Calculated properties

tetragonal Be₃MgSe₄ [P-4m2], carriers: holes
functional: full matrix elements in PBEsol, on HSE06's bands
hole mobility μh (full matrix elements): 67 cm²/(V s)

orthorhombic S₂TeY₂ [Immm], carriers: holes
functional: full matrix elements in PBEsol, on HSE06's bands
hole mobility μh (full matrix elements): 37 cm²/(V s)

chalcopyrite CuGaTe2 [I-42d], carriers: holes
functional: full matrix elements in PBEsol, on HSE06's bands
hole mobility μh (full matrix elements): 520 cm²/(V s)

1T-tin diselenide [P-3m1], carriers: holes
functional: full matrix elements in PBEsol, on HSE06's bands
hole mobility μh (full matrix elements): 30 cm²/(V s)

wurtzite AlAs [P63mc], carriers: holes
functional: full matrix elements in PBEsol, on HSE06's bands
hole mobility μh (full matrix elements): 250 cm²/(V s)